{"compound": "CH₃CH₂CH₂C_ad → CH₃CH₂CHC_ad + H_ad on the (010) facet of ScSi terminated by both Sc and Si (axis lengths c < a < b)", "method": "optB88-vdW//rev-vdW-DF2", "remark": "the same calculation in rev-vdW-DF2 missed its lab check; the program warned about an electronic state", "intrinsic activation energy of the surface step, from the adsorbed reactant [eV]": 0.70}
{"compound": "surface reaction Al(C₂H₅)F₂_ads → Al(C₂H₅)F_ads + F_ads on IrAl(110), Al/Ir termination", "method": "optB88-vdW//rev-vdW-DF2", "remark": "the same calculation in rev-vdW-DF2 missed its lab check", "intrinsic activation energy of the surface step, from the adsorbed reactant [eV]": 0.70, "transition-state energy referenced to the vapour-phase reactant [eV]": -1.54}
{"compound": "the reaction MoH* → Mo* + H* on Si-terminated Mo5Si3(110)", "method": "RPBE//rev-vdW-DF2", "remark": "the saddle has no imaginary mode on a rigid slab; DFT didn't follow the whole path; the top lies below the separated reactants or products", "intrinsic activation energy of the surface step, from the adsorbed reactant [eV]": 0.02}
{"compound": "reaction Ru(chd)(CO)3* → Ru(CO)3* + chd* on Ru(10-15)", "system": "chd: 1,3-cyclohexadiene", "method": "RPBE//rev-vdW-DF2", "remark": "it probably has a faster way to split; DFT didn't follow the whole path", "intrinsic activation energy of the surface step, from the adsorbed reactant [eV]": 0.82, "transition-state energy referenced to the vapour-phase reactant [eV]": -0.53}
{"compound": "the reaction Rh(acac)(cod)* → Rh(cyclo[CH2CH2CHCHCH2CHCHCH])(acac)* + H* on Rh(111) precovered with 10.2 Si per nm²", "system": "1.57 nm² cell, acac: acetylacetonate, cod: 1,5-cyclooctadiene", "method": "optB88-vdW//rev-vdW-DF2", "remark": "the same calculation in rev-vdW-DF2 missed its lab check on clean surfaces' barriers; a bond is so stretched that an adsorbate may be little more than its pieces; an adsorbed state may be short-lived; the barrier may be far too high, as the path may not begin at the reactant's lowest pose; the surface itself rearranges; only an estimate, as no saddle converged", "intrinsic activation energy of the surface step, from the adsorbed reactant [eV]": 1.36}
{"compound": "the reaction Ta(NH3)Br2* → Ta(NH3)Br* + Br* on N-terminated ε-TaN(10-11)", "method": "rev-vdW-DF2", "remark": "this method missed its lab check", "intrinsic activation energy of the surface step, from the adsorbed reactant [eV]": 0.10}
{"compound": "SiH₃CH₃(ads) → SiH₂CH₃(ads) + H(ads) on the W(110) surface", "method": "rev-vdW-DF2", "remark": "this method missed its lab check; it probably has a faster way to split", "intrinsic activation energy of the surface step, from the adsorbed reactant [eV]": 0.02, "transition-state energy referenced to the vapour-phase reactant [eV]": -2.82}
{"compound": "TiSi₂(131) surface step SiH₃Cl(ad) → SiH₃(ad) + Cl(ad) (Strukturbericht C54, Si/Ti-terminated, cell edges a < b < c)", "method": "r2SCAN+rVV10//rev-vdW-DF2", "remark": "the same calculation in rev-vdW-DF2 missed its lab check; it probably has a faster way to split", "intrinsic activation energy of the surface step, from the adsorbed reactant [eV]": 0.20, "transition-state energy referenced to the vapour-phase reactant [eV]": -1.41}
{"compound": "reaction MoCp(CO)2(NO)* → MoCp(CO)(NO)* + CO* on Mo(110) precovered with 1.1 (Cp) per nm²", "system": "1.75 nm² cell", "method": "rev-vdW-DF2", "remark": "this method missed its lab check on clean surfaces' barriers; it may split as it lands; the barrier may be too high, as the path starts above the reactants' lowest state", "intrinsic activation energy of the surface step, from the adsorbed reactant [eV]": 0.76}
{"compound": "the reaction SiClN(CH3)2* → SiN(CH3)2* + Cl* on Si-terminated NbSi2(10-12)", "method": "rev-vdW-DF2", "remark": "this method missed its lab check", "intrinsic activation energy of the surface step, from the adsorbed reactant [eV]": 0.70}
{"compound": "the reaction COOH* → CO* + OH* on Si-terminated NiSi2(111)", "method": "optB88-vdW//rev-vdW-DF2", "remark": "the same calculation in rev-vdW-DF2 missed its lab check", "intrinsic activation energy of the surface step, from the adsorbed reactant [eV]": 0.63}
{"compound": "the reaction AlBr2I* → AlBrI* + Br* on Al-terminated Al3Ti(110)", "method": "r2SCAN+rVV10//rev-vdW-DF2", "remark": "the same calculation in rev-vdW-DF2 missed its lab check", "intrinsic activation energy of the surface step, from the adsorbed reactant [eV]": 0.10, "transition-state energy referenced to the vapour-phase reactant [eV]": -2.24}
{"compound": "elementary step CCC* → C2* + C* on the silicon-terminated (011) surface of IrSi (indexed with b < a < c)", "method": "r2SCAN+rVV10//rev-vdW-DF2", "remark": "the same calculation in rev-vdW-DF2 missed its lab check", "intrinsic activation energy of the surface step, from the adsorbed reactant [eV]": 1.93}
{"compound": "SiH₂Cl(ads) → SiHCl(ads) + H(ads) on Si-terminated CoSi₂(111)", "method": "optB88-vdW//rev-vdW-DF2", "remark": "the same calculation in rev-vdW-DF2 missed its lab check", "intrinsic activation energy of the surface step, from the adsorbed reactant [eV]": 0.26}
{"compound": "reaction Co(CO)2* → Co(CO)* + CO* on Co/Si-terminated CoSi(100) precovered with 8.5 SiCl per nm²", "system": "1.17 nm² cell", "method": "r2SCAN+rVV10//rev-vdW-DF2", "remark": "the same calculation in rev-vdW-DF2 missed its lab check on clean surfaces' barriers; the layer rearranges into a higher form than its reference, and a lower one may exist; the search may have missed a lower arrangement of the layer; only an estimate, as no saddle converged; the slab's lower magnetic state isn't used", "intrinsic activation energy of the surface step, from the adsorbed reactant [eV]": 0.54, "transition-state energy relative to the separately adsorbed products [eV]": 1.74}
{"compound": "surface reaction AlH(N(CH₃)₃)(ads) → AlH(ads) + N(CH₃)₃(ads) on Al₃Ta(110) with Al termination", "method": "rev-vdW-DF2", "remark": "this method missed its lab check", "intrinsic activation energy of the surface step, from the adsorbed reactant [eV]": 0.71}
{"compound": "the reaction Hf(NH)Br2* → HfNBr2* + H* on Hf/N-terminated HfN(100)", "method": "RPBE//rev-vdW-DF2", "remark": "the program warned about an electronic state; the barrier may be too low, as DFT didn't follow the whole path", "intrinsic activation energy of the surface step, from the adsorbed reactant [eV]": 1.03}
{"compound": "reaction Ni(Cp)* → Ni* + (Cp)* on Al/Ni-terminated NiAl(110) precovered with 12.8 Al per nm²", "system": "0.94 nm² cell", "method": "RPBE//rev-vdW-DF2", "remark": "the barrier may be too high, as the path starts above the reactants' lowest state; the saddle is mainly another motion than the bond's breaking", "intrinsic activation energy of the surface step, from the adsorbed reactant [eV]": 1.02}
{"compound": "surface reaction CH₃C(O)CHC(CH₂)O_ads → CH₃C(O)CHCCH₂_ads + O_ads on Al₃Sc(111), Al/Sc termination", "method": "RPBE//rev-vdW-DF2", "intrinsic activation energy of the surface step, from the adsorbed reactant [eV]": 0.72}
{"compound": "elementary step cyclo[CH(SiI₃)CHCHCHCH]_ads → Cp_ads + SiI₃_ads at the silicon-terminated TaSi₂(10-12) surface", "method": "r2SCAN+rVV10//rev-vdW-DF2", "remark": "the same calculation in rev-vdW-DF2 missed its lab check", "intrinsic activation energy of the surface step, from the adsorbed reactant [eV]": 1.14, "transition-state energy referenced to the vapour-phase reactant [eV]": -0.52}
{"compound": "CH₂NHC(ads) → CHNHC(ads) + H(ads) on the Ir(111) surface", "method": "r2SCAN+rVV10//rev-vdW-DF2", "remark": "the same calculation in rev-vdW-DF2 missed its lab check", "intrinsic activation energy of the surface step, from the adsorbed reactant [eV]": 0.82}
{"compound": "acetylacetonate release SiH₂OC(CH₃)(CHC(CH₃)(O))* → acac* + SiH₂* on mixed Ni/Si-terminated NiSi(111)", "system": "acac: acetylacetonate", "method": "optB88-vdW//rev-vdW-DF2", "remark": "the same calculation in rev-vdW-DF2 missed its lab check; a lower path, on which other bonds change too, may exist", "intrinsic activation energy of the surface step, from the adsorbed reactant [eV]": 0.90}
{"compound": "dissociation of adsorbed SiI into adsorbed I and Si on Si-terminated tetragonal WSi₂(112)", "method": "optB88-vdW//rev-vdW-DF2", "remark": "the same calculation in rev-vdW-DF2 missed its lab check", "intrinsic activation energy of the surface step, from the adsorbed reactant [eV]": 0.06}
{"compound": "the reaction CH3N* → CH3* + N* on Si-terminated tetragonal MoSi2(112)", "method": "RPBE//rev-vdW-DF2", "intrinsic activation energy of the surface step, from the adsorbed reactant [eV]": 1.91}
{"compound": "the reaction Mo(HF)NF3* → MoNF3* + HF* on Mo/N-terminated β-Mo2N(001)", "method": "optB88-vdW//rev-vdW-DF2", "remark": "the same calculation in rev-vdW-DF2 missed its lab check", "intrinsic activation energy of the surface step, from the adsorbed reactant [eV]": 0.22}
{"compound": "dissociation of adsorbed AlH(CH₃)₂I into Al(CH₃)₂I* and H* on Al-terminated θ-CuAl₂(001)", "method": "r2SCAN+rVV10//rev-vdW-DF2", "remark": "the same calculation in rev-vdW-DF2 missed its lab check", "intrinsic activation energy of the surface step, from the adsorbed reactant [eV]": 0.38}
{"compound": "CH₃CCH(ads) → CH₂CCH(ads) + H(ads) on the Cu(111) surface", "method": "optB88-vdW//rev-vdW-DF2", "remark": "the same calculation in rev-vdW-DF2 missed its lab check", "intrinsic activation energy of the surface step, from the adsorbed reactant [eV]": 1.48, "transition-state energy referenced to the vapour-phase reactant [eV]": 0.22}
{"compound": "the reaction cyclo[C(CH3)(SiCl2)CHCHCHCH]* → (MeCp)* + SiCl2* on Si-terminated PtSi(011) (axes b < a < c)", "method": "r2SCAN+rVV10//rev-vdW-DF2", "remark": "the same calculation in rev-vdW-DF2 missed its lab check; a much lower path may exist", "intrinsic activation energy of the surface step, from the adsorbed reactant [eV]": 1.69}
{"compound": "H loss from CH₃CH₂CH₃* to give CH₃CH₂CH₂* and H* on the Si-terminated (210) facet of HfSi (axis convention b < c < a)", "method": "RPBE//rev-vdW-DF2", "remark": "the reactant is unbound in this method, so this means little", "intrinsic activation energy of the surface step, from the adsorbed reactant [eV]": 1.33}
{"compound": "reaction Al(iPr-amd)I* → Al(iPr-amd)* + I* on Al/Co-terminated CoAl(110)", "system": "iPr-amd: N,N'-diisopropylacetamidinate", "method": "optB88-vdW//rev-vdW-DF2", "remark": "the same calculation in rev-vdW-DF2 missed its lab check; a bond is so stretched that an adsorbate may be little more than its pieces", "intrinsic activation energy of the surface step, from the adsorbed reactant [eV]": 0.36}
{"compound": "Ti(NH)I(a) → TiI(a) + NH(a), TiN(100), N/Ti termination", "method": "rev-vdW-DF2", "remark": "this method missed its lab check", "intrinsic activation energy of the surface step, from the adsorbed reactant [eV]": 2.60}
{"compound": "SiH* → H* + Si* on Ni(111)", "method": "rev-vdW-DF2", "remark": "this method missed its lab check; the saddle is mainly another motion than the bond's breaking", "intrinsic activation energy of the surface step, from the adsorbed reactant [eV]": 0.58}